{"formula": "trigonal W2S3Se", "sg": "P3m1", "case": "biaxially strained by +0.5% in the (0001) plane", "xc": "PBE+D3(BJ)", "atomic volume [Å^3/atom]": 18.1}
{"formula": "monoclinic Mo2W3", "sg": "C2/m", "xc": "TPSS", "density of states N(E) averaged over approximately EF ± 0.2 eV [states/eV per atom]": 0.486}
{"formula": "ThAu2", "sg": "P6/mmm", "xc": "rVV10", "density of states N(E) averaged over approximately EF ± 0.2 eV [states/eV per atom]": 0.638, "mean Fermi velocity ⟨vF⟩ [10⁵ m/s]": 4.790}
{"formula": "orthorhombic Zn10CoFe2", "sg": "Fmm2", "xc": "PBE", "a [Å]": 12.67, "b lattice parameter [Å]": 12.76, "unit cell dimension c [Å]": 8.979}
{"formula": "Mo2SSe3", "case": "free-standing 2D crystal, +1.6% uniaxial strain along the shortest lattice vector", "xc": "PBEsol", "remark": "doubtful", "E_vac − E_VBM [eV]": 5.36}
{"formula": "orthorhombic GeSi3O8", "sg": "Immm", "xc": "r²SCAN", "reciprocal of the direction-averaged inverse hole effective mass [mₑ]": 1.317}
{"formula": "trigonal ZnBeSe2", "sg": "P3m1", "xc": "GW (G0W0@PBE)", "calculated energy band gap [eV]": 3.52}
{"formula": "tetragonal VHf3CN3", "sg": "I4mm", "case": "biaxially strained by +0.5% in the (001) plane", "xc": "PBE", "remark": "doubtful", "strain along the (001) plane normal [%]": -0.265}
{"formula": "TiZrPTe2", "case": "sheet, +4.8% uniaxial strain in its plane, at right angles to a shortest lattice vector", "xc": "rSCAN", "density of states N(E) averaged over approximately EF ± 0.2 eV [states/eV per atom]": 0.405}
{"formula": "triclinic SrGe2O5", "sg": "P-1", "xc": "SevenNet-0 (machine-learned potential)", "remark": "without LO-TO splitting", "top zone-centre optical mode [cm^-1]": 785}
{"formula": "trigonal zinc silicon nitride", "sg": "P3m1", "xc": "vdW-DF-cx", "calculated energy band gap [eV]": 0.74}
{"formula": "B1 scandium monosulfide", "case": "+2% biaxial (001) strain at constant perpendicular cell length", "xc": "r²SCAN", "remark": "without LO-TO splitting", "top zone-centre optical mode [cm^-1]": 318}
{"formula": "monoclinic Sn2WZrSe4S4", "sg": "C2/m", "case": "+1.5% biaxial (100) strain at constant perpendicular cell length", "xc": "revPBE", "remark": "doubtful: the average over energy may be far from the value at the Fermi level itself, and can even change the other way", "density of states N(E) averaged over approximately EF ± 0.4 eV [states/eV per atom]": 0.472}
{"formula": "tetragonal SnHfO4", "sg": "P4/mmm", "case": "pressurized to 4 GPa", "xc": "HSE06@PBE", "calculated Eg (direct) [eV]": 2.640}
{"formula": "Cs2SnPbBr3Cl3", "sg": "Pmmm", "xc": "r²SCAN", "calculated energy band gap [eV]": 1.16}
{"formula": "monoclinic Al4Ga4P3As5", "sg": "Pm", "xc": "GFN1-xTB (tight binding)", "atomic volume [Å^3/atom]": 22.3}
{"formula": "TaSi", "sg": "Cmmm", "xc": "PBE", "heat of formation [eV/atom]": -0.23}
{"formula": "InGaN2", "sg": "R-3m", "xc": "PBE", "a [Å]": 3.175, "unit cell dimension c [Å]": 15.63, "density ρ [g cm⁻³]": 7.762, "mean distance to the closest neighbouring atom [Å]": 2.215, "shortest Ga–X distance (X any atom) [Å]": 2.179}
{"formula": "monoclinic ZnCd3S3Se", "sg": "Pm", "case": "+2.25% strain along [010], no Poisson relaxation", "xc": "r²SCAN", "reciprocal of the direction-averaged inverse hole effective mass [mₑ]": 0.439, "E_strain [meV/atom]": 2.854, "applied uniaxial stress (σ > 0 for tension) [GPa]": 1.893}
{"formula": "GaAlAsSb", "sg": "P3m1", "case": "-0.8% biaxial strain in the (0001) plane", "xc": "PBE", "atomic volume [Å^3/atom]": 26.3}
{"formula": "orthorhombic Fe4Na4PAs3", "sg": "Pmm2", "xc": "PET-OMat-S (machine-learned potential)", "incompressibility [GPa]": 42}
{"formula": "cubic FeCo3", "sg": "Pm-3m", "xc": "rev-vdW-DF2", "atomic volume [Å^3/atom]": 10.8}
{"formula": "rhombohedral V3MnLi2O8", "sg": "R3m", "xc": "MACE-MPA-0 (machine-learned potential)", "incompressibility [GPa]": 127}
{"formula": "trigonal PtHfS2Se2", "sg": "P-3m1", "xc": "HSE06@PBE", "calculated Eg (direct) [eV]": 1.798}